Calculated properties

crystal, symmetry, case, method, remark, result
WO2, Fm-3m, -0.5% biaxial strain in the (001) plane, PBEsol, -, mean density of states in a window of roughly ±0.2 eV centred on E_F 1.385 states/eV per atom; Fermi-surface average of v_F 2.078 10⁵ m/s; direction-averaged ω_p 4.561 eV; ab-plane unscreened plasma frequency 4.570 eV; unscreened plasma frequency along c 4.544 eV; ρ_0λ averaged over transport directions 5.755 10⁻¹⁶ Ω m²
trigonal TaSi2C3, "P3m1, trigonal", +2% uniaxial deformation along [0001], HSE06, -, lowest Γ-point phonon frequency excluding acoustic modes (imaginary reported as negative) 63.31 cm⁻¹
orthorhombic Sc2ZrSe4, "Cmmm, orthorhombic", -, HSE06, -, mean density of states in a window of roughly ±0.2 eV centred on E_F 0.393 states/eV per atom
InGa2Al3As4Sb2, Cm, -3% uniaxial strain along [100], PBEsol, -, lowest Γ-point phonon frequency excluding acoustic modes (imaginary reported as negative) 36.79 cm⁻¹
tetragonal Al3PAs2, "I-4m2, tetragonal", +1% biaxial strain parallel to (001), GFN1-xTB (tight binding), -, mean atomic volume 21.7 Å³/atom
ZrAuGa, F-43m, +1.5% uniaxial strain along [001], r2SCAN+rVV10, -, computed electronic band gap 0.75 eV
Heusler FeCo2Sn, -, -, PET-OMat-S (machine-learned potential), without LO-TO splitting, maximum zone-center phonon frequency (no LO-TO splitting) 222 cm⁻¹
monoclinic Cr2Ta2C3, "C2/m, monoclinic", -, HSE06, -, Debye temperature Θ_D from the average sound velocity 601.1 K
rhombohedral YGaH6, "R-3m, rhombohedral", +2% biaxial strain parallel to (0001), SCAN+rVV10, -, mean atomic volume 8.7 Å³/atom
Y2IrNi3, R-3m, -, rSCAN, doubtful: it includes the strain energy of another functional's geometry, formation enthalpy -0.55 eV/atom
rhombohedral Au2Cu3, "R-3m, rhombohedral", -, LDA, -, mean atomic volume 14.1 Å³/atom
monoclinic Zr4Pt4PbGeSn2, "Cm, monoclinic", -, B1WC, doubtful: it includes the strain energy of another functional's geometry, mixing enthalpy with respect to R3m Zr2Pt2GeSn and R3m Zr2Pt2PbSn 3.231 meV per atom
hexagonal BaNi, "P6_3/mmc, hexagonal", -, HSE06, -, mean atomic volume 27.4 Å³/atom
monoclinic sodium ozonide, "P2_1, monoclinic", -, optB86b-vdW, doubtful: it includes the strain energy of another functional's geometry, formation enthalpy -0.68 eV/atom
WCu4, I4/mmm, -, PBEsol, -, room-temperature resistivity 7.9 μΩ-cm
WC-type molybdenum mononitride, "P-6m2, hexagonal", [11-20]–[0001] shear strain: +1.2%, r2SCAN, -, mean NN distance 2.168 Å; shortest N nearest-neighbour distance 2.168 Å; maximum distance from N to its first-shell neighbors 2.190 Å
trigonal NaLi2AcP2, "P-3m1, trigonal", -, DD-RSH-CAM, -, "computed direct gap E_g,dir 1.926 eV"
Co2WSi3, P-4m2, -, HSE06, -, computed electronic band gap 0.61 eV
rhombohedral PtAl4Si, "R-3m, rhombohedral", -, HSE06, -, computed electronic band gap 0.00 eV
monoclinic Sn2PbSiO8, "C2/m, monoclinic", -, r2SCAN+rVV10, -, mean atomic volume 11.2 Å³/atom
trigonal TiPt2S2Se4, "P3m1, trigonal", -0.5% biaxial strain parallel to (0001), GFN1-xTB (tight binding), doubtful: it relaxed to a cell whose proportions differ from the given one's by over 8%, lowest Γ-point phonon frequency excluding acoustic modes (imaginary reported as negative) -45.77 cm⁻¹
tetragonal PbTe2, "I4/mcm, tetragonal", [110]–[001] shear strain: +2.25%, TASK, doubtful: so small a gap may close between the k-points, computed electronic band gap 0.06 eV
tetragonal Ba2SrLa3Ca6, "I4mm, tetragonal", -, SOGGA, -, formation enthalpy 0.10 eV/atom
CaPbTe2, P4/mmm, -, PBEsol, -, B_0 43 GPa